DFT results

formula, system, method, remark, result
"1L H-WSTe (S-W-Te, S side down) on 1L MoSe2 in the AbA BaB configuration", "stacking listed bottom to top, anions in uppercase, layers strained to a common in-plane lattice constant", DFT (LDA), not checked against measurements, absolute VBM position (referenced to the vacuum above) -3.867 eV; E_CBM w.r.t. the vacuum above the top surface -3.317 eV
single-layer SnS2 stacked on polar single-layer CuInP2Se6, "commensurate √3×√3/1×1 stack, 30° relative rotation, matching strain applied to the polar layer, its dipole moment directed away from SnS2, which faces its copper-free side", r2SCAN+rVV10, not checked against measurements, valence band maximum relative to the vacuum above (at Γ in the supercell's folded zone) -5.972 eV; proportion of the valence-band-edge state localised in layer 1 from the bottom 100 %; proportion of the valence-band-edge state localised in layer 2 from the bottom 0.00 %; conduction band minimum relative to the vacuum above (at M in the supercell's folded zone) -5.144 eV; fraction of the CBM probability density in layer 1 from the bottom 4 %; fraction of the CBM probability density in layer 2 from the bottom 96 %
a 5-layer stack of BN in Ab Ca Ab Bc Ca stacking, "sites lettered from the bottom, anions in capitals", r2SCAN+rVV10, not checked against measurements, "valence band maximum with respect to the top-side vacuum level, at 0.95 of the Γ→K distance -5.770 eV; proportion of the valence-band-edge state localised in layer 1 from the bottom 14 %; proportion of the valence-band-edge state localised in layer 2 from the bottom 78 %; proportion of the valence-band-edge state localised in layer 3 from the bottom 7 %; proportion of the valence-band-edge state localised in layer 4 from the bottom 0.00 %; proportion of the valence-band-edge state localised in layer 5 from the bottom 0.00 %"
6L-WS2 in the AbA-BcB-AbA-BcB-AbA-BcB configuration, "stacking notation starts at the bottom, capitals mark anions", rev-vdW-DF2, not checked against measurements, absolute VBM position (referenced to the vacuum above) -5.372 eV; E_CBM w.r.t. the vacuum above the top surface -4.314 eV
bilayer of WSSe (Se-W-S from the bottom) on MoSSe (S-Mo-Se from the bottom) in AbA BaB stacking, "stacking listed bottom to top, anions in uppercase, layers strained to a common in-plane lattice constant", rev-vdW-DF2, not checked against measurements, absolute VBM position (referenced to the vacuum above) -5.937 eV; E_CBM w.r.t. the vacuum above the top surface -4.653 eV
two-dimensional GeS monolayer with the SnS-type lattice, "armchair-direction strain of +4%, laterally clamped, geometry optimization from a polar state", DFT (LDA), not checked against measurements, absolute VBM position (referenced to the vacuum above) -4.952 eV; E_CBM w.r.t. the vacuum above the top surface -3.603 eV
bilayer of WSSe (S-W-Se from the bottom) in AbA CbC stacking, "stacking notation starts at the bottom, capitals mark anions", r2SCAN+rVV10, not checked against measurements, energy of the valence band top at the Gamma point measured from the vacuum level above -4.565 eV; proportion of the valence-band-edge state localised in layer 1 from the bottom 84 %; proportion of the valence-band-edge state localised in layer 2 from the bottom 16 %; CB edge position (K point) vs. top vacuum level -3.469 eV; fraction of the CBM probability density in layer 1 from the bottom 0.00 %; fraction of the CBM probability density in layer 2 from the bottom 100 %
monolayer H-MoTe2 on a polar monolayer of α-In2Se3, "2×2 on √3×√3 cells, rotated by 30°, the polar layer strained to fit, the polar layer's dipole away from H-MoTe2, which lies on its sixfold side", r2SCAN+rVV10, "not checked against measurements; rough, as the gap is nearly or fully closed", valence band maximum relative to the vacuum above (at K in the supercell's folded zone) -5.077 eV; proportion of the valence-band-edge state localised in layer 1 from the bottom 0.00 %; proportion of the valence-band-edge state localised in layer 2 from the bottom 100 %; conduction band minimum at the supercell Γ point relative to the vacuum level above -5.087 eV; fraction of the CBM probability density in layer 1 from the bottom 81 %; fraction of the CBM probability density in layer 2 from the bottom 19 %